Within HSE06 ΔSCF on r2SCAN geometries, a pair made of Si replacing Ga and an interstitial H atom in CuAu-I ordered In<sub>0.5</sub>Ga<sub>0.5</sub>As (space group P-4m2, #115) (In and Ga in alternate (001) planes (the real alloy is mostly random), charge 0, atom: As with 1 Ga at 2.47 Å, 2 In at 2.62 Å and 1 Si at 2.95 Å, 2.9 Å from the defect) (remark: such values missed their lab check; one k-point can split like atoms by about 0.3 eV) is found to have a binding-energy shift of the As 3d photoemission peak from its position in the defect-free material of -0.35 eV.
Within HSE06 ΔSCF on r2SCAN geometries, a native Ga interstitial in zincblende GaAs (charge +1, atom: As with 5 Ga at 2.46 to 2.88 Å, 2.9 Å from the defect) (remark: such values missed their lab check; one k-point can split like atoms by about 0.3 eV) is found to have a binding-energy shift of the As 3d photoemission peak from its position in the defect-free material of 0.29 eV.